Calculations on Ga vacancy (V_Ga) near the heterojunction of pseudomorphic Al0.5Ga0.5N with GaN(0001) (1.6 Å into the GaN from interface 2, the N face, (000-1), of GaN against Al0.5Ga0.5N, at a site bonded to 4 N, Fermi level at the VBM of GaN, against α-Ga) with hybrid DFT (HSE06) (remark: one site in one model; the defect moves or rebonds away from this site; not converged with the cell's size; a hybrid's energy for a metal is a doubtful reference; not checked against measurements) yield a defect formation energy E_f for q = +3 of 5.37 eV.

Calculations on AlHCp adsorbed on Al/Ru-terminated RuAl(110) with r2SCAN+rVV10//rev-vdW-DF2 (remark: the same calculation in rev-vdW-DF2 missed its lab check; an adsorbate's ring lies on the surface, and has nearly left its metal; some starts fell apart, so it may be short-lived; the slab's lower magnetic state isn't used) yield a formation energy with Al(s), CH4(g) and H2(g) as reference states of 3.52 eV.

Calculations on SiH3SiH2SiH2* on Co/Si-terminated CoSi2(110) with r2SCAN+rVV10//rev-vdW-DF2 (remark: the same calculation in rev-vdW-DF2 missed its lab check; a bond is so stretched that an adsorbate may be little more than its pieces; some starts fell apart, so it may be short-lived) yield an energy of formation from SiH4(g) and H2(g) of -2.42 eV.

With HISS, we obtain for a near-interfacial O_i defect in the SiO2-on-4H-SiC(11-20) structure (7.4 Å into the 4H-SiC from interface 2, bonded to 1 C + 1 Si at charge 0, bonded to 4 Si at charge -2, Fermi level at the VBM of 4H-SiC, against O2 molecules) (remark: one site in one model; not checked against measurements) a defect formation energy E_f for q = 0 of 0.91 eV, a defect formation energy E_f for q = -1 of 4.95 eV and a defect formation energy E_f for q = -2 of 6.90 eV.

Calculations on an adsorbed H atom on the Si-terminated NbSi2(10-12) surface precovered with 5.9 N atoms/nm² (slab cell with a surface area of 1.53 nm²) with RPBE//rev-vdW-DF2 (remark: the same calculation in rev-vdW-DF2 missed its lab check on clean surfaces; the surface itself rearranges; the layer has a lower arrangement that the search missed) yield an E_form (ref. H2(g)) of -0.32 eV and an E_ads − E_ads(clean surface), positive if weaker of 0.00 eV.

Calculations on the C(CHCH3)CH(O)CHCHCH ring adsorbed on Rh(100) with RPBE//rev-vdW-DF2 (remark: the same calculation in rev-vdW-DF2 missed its lab check) yield a formation energy E_f with respect to gaseous CH4, H2O and H2 of 8.58 eV.

Calculations on CH2CCH* on Hf/N-terminated HfN(100) with r2SCAN+rVV10//rev-vdW-DF2 (remark: the same calculation in rev-vdW-DF2 missed its lab check) yield an energy of formation from CH4(g) and H2(g) of 3.45 eV.

With hybrid DFT (HSE06), we obtain for interstitial H near the interface of SiO2 on Ge(001) (4.2 Å into the Ge from interface 2, bonded to 2 Ge at charge +1, bonded to 1 Ge at charge -1, Fermi level at the VBM of Ge, against H2 molecules) (remark: one site in one model; its depth differs with its charge; not checked against measurements) a defect formation energy E_f for q = +1 of 1.04 eV and a defect formation energy E_f for q = -1 of 1.85 eV.

With rev-vdW-DF2, we obtain for cyclo[CCCH2CHCHCHCHCH]/θ-CuAl2(101), Al/Cu termination (remark: this method missed its lab check) an energy of formation from CH4(g) and H2(g) of 9.30 eV.

Calculations on an N vacancy near the interface of SiO2 on Si3N4 (model 2) (0.4 Å into the amorphous SiO2 from interface 2, at a site bonded to 3 Si, Fermi level at the VBM of amorphous Si3N4, against N2 molecules) with HISS (remark: one site in one model; includes a wider rearrangement of the stack; the defect moves or rebonds away from this site; not checked against measurements) yield a defect formation energy E_f for q = +1 of 0.60 eV.

With hybrid DFT (HSE06), we obtain for interstitial H near the interfaces of the Hf0.5Zr0.5O2/SiO2 stack on Si(001) (1.3 Å into the amorphous SiO2 from interface 1, the upper (001) face of Si against SiO2, bonded to 1 Si at charge +1, bonded to 1 Si at charge -1, Fermi level at the VBM of Si, against H2 molecules) (remark: one site in one model; its rebonding leaves an atom further out short of a bond; not checked against measurements) a defect formation energy E_f for q = 0 of 1.21 eV.

Calculations on V_Si near the pseudomorphic Ge/Si(001) interface (2.1 Å into the Si from interface 1, at a site bonded to 4 Si, Fermi level at the VBM of Ge, against Si) with HISS (remark: one site in one model; the defect moves or rebonds away from this site; not checked against measurements) yield a defect formation energy E_f for q = -1 of 4.00 eV.

With DD-PBE0, we obtain for a-In-Ga-Zn-O (In:Ga:Zn = 3:1:1) containing an O_i defect (site hosting a peroxo group at defect charge 0, one O neighboring Zn at 1.99 Å and In at 2.18 Å, its partner three In at 2.15, 2.24 and 2.64 Å, Fermi level at the bottom of the conduction band, with respect to 1/2 O2) (remark: a learned potential made the glass; not checked against measurements, and a related check on crystals missed; a single hole may be bound too weakly; one site in one model) an E^f (q = -1) of 0.32 eV.

With rev-vdW-DF2, we obtain for Al(C2H5)3Cl on the Al-terminated (110) surface of D0₂₃ ZrAl3 (remark: this method missed its lab check) a ΔE_form (ref. Al(s), CH4(g), HCl(g), H2(g)) of 1.68 eV.

Calculations on hydrogen interstitial near the heterointerface of an amorphous Y2O3 film on amorphous SiO2 (amorphous Y2O3 layer, 3.7 Å away from interface 1, bonded to 1 oxygen when the charge is +1 and to 3 yttrium when it is -1, Fermi level at the top of the valence band of amorphous Y2O3, with respect to H2 molecules) with HISS (remark: one site in one model; includes a wider rearrangement of the stack; its depth differs with its charge; not checked against measurements) yield a defect formation energy E_f for q = -1 of 3.79 eV.

Calculations on SiH2Cl adsorbed on Co/Si-terminated CoSi(100) precovered with 3.2 Me-amd per nm² (1.56 nm² cell, Me-amd: N,N'-dimethylacetamidinate) with rev-vdW-DF2 (remark: this method missed its lab check on clean surfaces; the layer has a lower arrangement that the search missed) yield a formation energy E_f with respect to gaseous SiH4, HCl and H2 of -1.54 eV.

Calculations on Hf on In's site near the interface of amorphous HfO2 on amorphous In3GaZn2O8 (0.8 Å into the amorphous In3GaZn2O8 from interface 2, at a site bonded to 6 O, Fermi level at the VBM of amorphous In3GaZn2O8, against hcp Hf and tetragonal In) with DFT (r2SCAN) (remark: one site in one model; not checked against measurements) yield a defect formation energy E_f for q = +1 of -6.99 eV.

With r2SCAN+rVV10//rev-vdW-DF2, we obtain for CH2CHCC adsorbed on Al-terminated Ni2Al3(10-11) (remark: the same calculation in rev-vdW-DF2 missed its lab check) an energy of formation from CH4(g) and H2(g) of 4.56 eV.

Calculations on hydrogen interstitial near the heterointerface of an amorphous ZrO2 film on amorphous Al2O3 (distance to interface 2 = 4.7 Å, in a-Al2O3, CN(O) = 1 at q = +1, CN(Al) = 2 at q = -1, E_F - E_VBM(a-ZrO2) = 0, μ referenced to H2 molecules) with DFT (r2SCAN) (remark: one site in one model; its depth differs with its charge; not checked against measurements) yield a defect formation energy E_f for q = +1 of -2.21 eV.

With rev-vdW-DF2, we obtain for CCHCH2CHCCHCHCO/Pt(111) (remark: this method missed its lab check) a formation energy E_f with respect to gaseous CH4, H2O and H2 of 7.71 eV.

With DFT (r2SCAN), we obtain for oxygen interstitial near the heterointerface of an amorphous La2O3 film on amorphous SiO2 (depth 3.3 Å in a-La2O3 from interface 1, q = 0: 3 La and 1 O neighbours, q = -2: 4 La neighbours, E_F = E_VBM(a-La2O3), referenced to gas-phase O2) (remark: one site in one model; the defect moves or rebonds away from this site; not checked against measurements) a defect formation energy E_f for q = -1 of 0.80 eV.

Calculations on an O vacancy near the interface of SiO2 on relaxed Si0.25Ge0.75(001) (1.5 Å into the amorphous SiO2 from interface 1, at a site bonded to 2 Si, Fermi level at the VBM of Si0.25Ge0.75, against O2 molecules) with HISS (remark: one site in one model; not checked against measurements) yield a defect formation energy E_f for q = +1 of 6.75 eV and a defect formation energy E_f for q = 0 of 4.93 eV.

With DFT (r2SCAN), we obtain for a Si vacancy near the interface of pseudomorphic Si on Si0.75Ge0.25(001) (7.4 Å into the Si from interface 1, at a site bonded to 4 Si, Fermi level at the VBM of Si0.75Ge0.25, against Si) (remark: one site in one model; not checked against measurements) a defect formation energy E_f for q = +2 of 4.41 eV, a defect formation energy E_f for q = +1 of 4.17 eV, a defect formation energy E_f for q = 0 of 4.05 eV, a defect formation energy E_f for q = -1 of 4.38 eV and a defect formation energy E_f for q = -2 of 4.95 eV.

Calculations on Si(ads) on Ir(211) predosed with Si to 3.7 atoms per nm² (slab cell with a surface area of 1.09 nm²) with RPBE//rev-vdW-DF2 (remark: the same calculation in rev-vdW-DF2 missed its lab check on clean surfaces) yield an energy of formation from SiH4(g) and H2(g) of -1.18 eV and an E_ads − E_ads(clean surface), positive if weaker of 0.89 eV.